Calculated properties

Within strained cells' levels (r2SCAN, without spin-orbit coupling), monoclinic Li2SnS3 (Cc) is found to have a DP constant for holes of 1.8 eV.

Within r2SCAN+rVV10, rhombohedral CaMo6Te8 (R-3) is found to have a current spin polarization (I_maj − I_min)/(I_maj + I_min) of 0.00 %, a r.m.s. velocity on the Fermi surface of 1.58 10⁵ m/s, a minimum directional plasma frequency of 0.80 eV, a ρλ of 76.2 10⁻¹⁶ Ω m², a product of bulk resistivity and mean free path along the most favourable axis of 65.1 10⁻¹⁶ Ω m² and a resistivity times electron mean free path along the axis where the product is largest of 115.8 10⁻¹⁶ Ω m².